At the r2SCAN-D4//ωB97X-D3(BJ) level, the gas-phase ion-pair formation e⁻ + Si(vinyl)2 → Si(vinyl)⁺ + C2H3⁻ + e⁻ (remark: not checked against measurements) shows a thermochemical threshold energy at 0 K of 9.82 eV.
At the r2SCAN-D4//ωB97X-D3(BJ) level, the gas-phase ion-pair formation e⁻ + Si(NH2)(NMe2) → Si(NMe2)⁺ + NH2⁻ + e⁻ (remark: not checked against measurements) shows a thermochemical threshold energy at 0 K of 10.02 eV.
At the ωB97M-V//ωB97X-D3(BJ) level, the gas-phase dissociative ionization e⁻ + SnMeBr → SnMe + Br⁺ + 2 e⁻ (remark: not checked against measurements) shows a thermochemical threshold energy at 0 K of 15.07 eV.
At the B2GP-PLYP-D3(BJ)//ωB97X-D3(BJ) level, the gas-phase ion-pair formation e⁻ + Ni(EtCp)H → NiH⁺ + EtCp⁻ + e⁻ (remark: not checked against measurements) shows a thermochemical threshold energy at 0 K of 9.50 eV.
At the ωB97M-V//ωB97X-D3(BJ) level, the gas-phase dissociative ionization e⁻ + HfCp(NMe2) → Hf(NMe2) + Cp⁺ + 2 e⁻ (remark: not checked against measurements; spin-contaminated) shows a thermochemical threshold energy at 0 K of 12.50 eV.
According to B2GP-PLYP-D3(BJ)//ωB97X-D3(BJ), the gas-phase dissociative ionization e⁻ + InCl2(OEt) → InCl(OEt)⁺ + Cl + 2 e⁻ (remark: not checked against measurements) has a thermochemical threshold energy at 0 K of 11.20 eV.
At the ωB97M-V//ωB97X-D3(BJ) level, the gas-phase dissociative ionization e⁻ + V(NEtMe) → V⁺ + NEtMe + 2 e⁻ (remark: not checked against measurements; unsure, as CCSD(T) disagrees) shows a thermochemical threshold energy at 0 K of 9.37 eV.
At the CCSD(T)//ωB97X-D3(BJ) level, the gas-phase dissociative electron attachment e⁻ + BCl2(OMe) → BCl2⁻ + OCH3 (remark: not checked against measurements) shows a thermochemical threshold energy at 0 K of 4.43 eV.